Simulation summary

Crystal & Space group & System & Functional & Result \\
\hline
O9 V3 Y1 & P2₁/m & - & DFT-r2SCAN & lattice thermal conductivity in its best direction at 300 K by the Boltzmann equation in r2SCAN 2.62 W/(m K) \\
Ba1 In2 Pd2 & P2₁/m & - & r²SCAN+rVV10 & density 7.90 g/cm³; energy above competing phases 22 meV/atom; cohesive energy 3.94 eV/atom; states at Fermi level 0.58 per eV per atom \\
As1 Cl4 Cs1 & P2₁ & - & PBEsol, with the gap widened to HSE06's & electronic permittivity with the gap widened to HSE06's 3.0; static permittivity with the gap widened to HSE06's 7.8 \\
As1 Mg2 P3 Pb2 & C2 & - & Boltzmann equation in r²SCAN+rVV10 & share of the lattice thermal conductivity that is tunnelling between modes at 300 K by the Boltzmann equation in r2SCAN 0.66 %; ratio of the lattice thermal conductivity in r2SCAN with dispersion forces at 300 K in the best direction to that in the worst 1.2; lattice thermal conductivity in r2SCAN with dispersion forces at 300 K in the worst direction 7.65 W/(m K); mean width of the phonons, as a share of their frequency, in r2SCAN with dispersion forces at 300 K 0.9 %; mean lattice thermal conductivity at 300 K by the Boltzmann equation in r2SCAN 8.55 W/(m K) \\
Bi3 Sc4 & I4̄3d & - & r²SCAN+rVV10 & mean linear thermal expansion at 300 K in the full quasi-harmonic approximation by r2SCAN 15.4 10⁻⁶/K; share of the positive part of the expansion at 300 K that modes with a negative Grüneisen parameter cancel, by r2SCAN with dispersion forces 0.00 %; thermal pressure coefficient with every mode excited by r2SCAN with dispersion forces 2.92 MPa/K \\
Mn4 O8 Pb1 & C2/m & - & r²SCAN+U & density 5.02 g/cm³; energy above competing phases 47 meV/atom \\
Ag2 Hg1 Se2 Sn1 Te2 & C2 & carriers: electrons & HSE06 with spin-orbit coupling where it matters, over all directions & electron effective mass 0.08 electron masses \\
As1 O1 Y1 Zn1 & P4/nmm & - & DFT-r2SCAN & lattice thermal conductivity in its best direction at 300 K by the Boltzmann equation in r2SCAN 6.54 W/(m K); rise in the lattice thermal conductivity in r2SCAN at 300 K with one isotope of each element 0.55 % \\
Ga3SiCN3 & Pm & - & DFT-r2SCAN & formation energy -0.59 eV per atom \\
Co19 P12 Y5 & P6̄2m & - & DFT-r2SCAN & bulk modulus 196 GPa \\
As1 P1 Sn1 Zn1 & I2₁2₁2₁ & - & DD-RSH-CAM with spin-orbit coupling & calculated band gap 1.15 eV \\
Mn4 Rh1 S8 & R3m & - & DFT-r2SCAN & magnetic moment 0.38 μB per atom \\